DFT results

PBEsol+D3 run on MgBe2N2 (10-11) (P-3m1), thickness t = 9.1 Å finished: theoretical minimum direct band gap = 3.159 eV
DFT (PBEsol) run on Sc4NiCu2Ga (11-20) (R-3m), thickness t = 6.8 Å finished: theoretical E_gap = 0.00 eV
GAM run on BaGaSnSb3 (P2_1/m) finished: average volume per atom = 38.2 Å³ per atom
HISS+SOC run on Cs2RuO2Cl4 (101) (I4/mmm), thickness t = 11.6 Å finished: theoretical E_gap = 3.96 eV
rev-vdW-DF2 run on Mg2PdAu6 (010) (C2/m), thickness t = 5.9 Å (remark: doubtful: it includes the strain energy of another functional's geometry) finished: surface formation energy = 1.38 J m⁻²
DFT (PBEsol) run on Zr3MoC2N2 (010) (Cm), thickness t = 4.8 Å finished: DOS within ~0.2 eV of E_F = 0.444 states/eV per atom
N12 run on Ru2SiGe (P21) (remark: doubtful: it includes the strain energy of another functional's geometry) finished: mixing energy relative to RuSi and RuGe in the P213 structure = 9.982 meV atom⁻¹
DFT (PBEsol) run on Pd2Ni (P-1) finished: lattice constant a = 2.710 angstrom, unit-cell edge length b = 5.267 angstrom, cell length c = 6.062 angstrom, mass density = 11.26 g/cm3, mean nearest-neighbour (NN) spacing = 2.521 angstrom, mean Ni–neighbor distance (11 nearest neighbors) = 2.568 angstrom
r2SCAN meta-GGA run on V5B2C (I4/mcm), neutral C-on-B antisite, simulation box of 32 atoms finished: DOS within ~0.4 eV of E_F = 0.392 states/eV per atom
HSE06 hybrid DFT run on Cs2NaTiF6 (Fm-3m), (110) surface, 9.3 Å film finished: electron affinity χ = 1.40 eV
HSE06 hybrid DFT run on SrCaNI (R-3m) finished: average volume per atom = 24.8 Å³ per atom
r2SCAN meta-GGA run on InN, neutral In monovacancy, simulation box of 36 atoms finished: M_tot per cell = 3.075 μB, highest spin magnetic moment among all atomic sites = 0.540 μB
HSE06 hybrid DFT run on KMnF3 (Pnma), O substituting for F (3-fold site), 4.17% O (remark: not the ground state; doubtful: this method may have relaxed the cell to another structure than the given one) finished: theoretical maximum bandgap in the neighbourhood of the Fermi energy = 2.317 eV, theoretical E_LUMO − E_HOMO = 2.317 eV
r2SCAN+SOC run on Pd3S (100) (Cmcm), thickness t = 11.0 Å (remark: doubtful: it includes the strain energy of another functional's geometry) finished: surface formation energy = 1.38 J m⁻²
r2SCAN+rVV10 run on Hf2ZrV2Se10 (C2/m), 2D sheet, 2-layer slab (remark: doubtful) finished: DOS spin polarization near E_F = 60.03 %
HSE06 hybrid DFT run on Au5Al (P-62m), neutral Al-on-Au antisite (next to 2 Al and 10 Au), simulation box of 36 atoms finished: DOS within ~0.4 eV of E_F = 0.250 states/eV per atom
HSE06 hybrid DFT run on Ca2Zr3O8 (C2/m), (100) surface, 15.7 Å film finished: electron affinity χ = 0.66 eV
HSE06 hybrid DFT run on Nb2C (P-3m1) finished: theoretical E_gap = 0.00 eV [expt.: NbC0.5 (alloy, orthorhombic): band gap = 0 eV (a metal, no gap)]
r2SCAN meta-GGA run on MgLa2Au3Ga4 (P-4m2), neutral La vacancy, 30-atom cell finished: mean radial displacement of the defect's first coordination shell (positive outward) = -0.015 angstrom, maximum change in position of a host atom = 0.084 angstrom
DFT (PBEsol) run on K2MnCl4Br2 (101) (I4/mmm), thickness t = 5.7 Å finished: electron affinity χ = 5.20 eV
DFT (PBEsol) run on Ca2SnSb2 (C2/m) finished: lattice constant a = 8.537 angstrom, unit-cell edge length b = 8.922 angstrom, cell length c = 4.366 angstrom, mass density = 5.142 g/cm3, mean nearest-neighbour (NN) spacing = 3.126 angstrom, mean Ca–neighbor distance (8 nearest neighbors) = 3.306 angstrom
r2SCAN meta-GGA run on AgCd2AlS4 (I-42m) finished: ΔE_f = -0.88 eV per atom
r2SCAN meta-GGA run on CrIr5 (P4/mmm), Ni substituting for Ir (site 2 of 3), 1 in 45 finished: substitution energy E_sub = 0.01 eV
r2SCAN meta-GGA run on Zr3Se2Te4 (P-3m1), Bi on the Zr site (next to 6 Te), 1 of 12 replaced (remark: doubtful: it includes the strain energy of another functional's geometry) finished: substitution energy E_sub = 3.53 eV
HISS run on RbNa2NiO2 (100) (I4/mmm), thickness t = 6.9 Å (remark: doubtful: this k-mesh is coarse for a metal) finished: ionisation energy = 3.66 eV
HSE06 hybrid DFT run on Au2Ag7Sn3 (Amm2), Li substituting for Au, 1 in 6 finished: substitution energy E_sub = -0.64 eV
HSE06 hybrid DFT run on Ca2ScO3 (001) (Immm), thickness t = 4.9 Å finished: work function = 3.08 eV
DFT (PBEsol) run on TiTa5W6 (Immm) finished: frequency of the lowest Γ-point optical mode (negative values denote imaginary frequencies) = 112.4 1/cm
PET-OMat-S (machine-learned potential) run on Sr4GaSi3 (Pmm2), Ge substituting for Si (site 1 of 3), 1 in 12 finished: substitution energy E_sub = -0.31 eV
r2SCAN meta-GGA run on wurtzite-derived BeSiN2 (100), thickness t = 10.0 Å finished: surface formation energy = 2.60 J m⁻²
DFT (PBEsol) run on PdNi2Ge2Si (P4mm), neutral Ge monovacancy (next to 4 Ni, 4 Pd and 1 Si), 24-atom host supercell, chemical potentials taken from the elemental phases finished: E_form = 0.17 eV
DFT-LDA run on 4H hexagonal Ag, substitutional Sn dopant (site 1 of 2), 1 of 36 replaced (remark: doubtful) finished: DOS within ~0.4 eV of E_F = 0.261 states/eV per atom